DFT results

Crystal & Space group & Case & Functional & Remark & Result \\
\hline
HfTa2NbN4 & P3m1 & (11-20) surface, 4.5 Å film & DFT-HSE06 & doubtful: it includes the strain energy of another functional's geometry & E_surf 2.64 J m-2 \\
MgZrZn2 & Fm-3m & (110) surface, 20.7 Å film & HSEsol & - & theoretical bandgap 0.00 eV \\
Ba2Pd6BSb & C2/m & neutral Pd vacancy, 30-atom cell, from the pure elements & DFT-HSE06 & doubtful: it includes the strain energy of another functional's geometry & formation enthalpy 1.19 eV \\
Pb3CdTe4 & R-3m & (11-20) surface, 4.5 Å film & DFT-r2SCAN & - & E_surf 0.17 J m-2 \\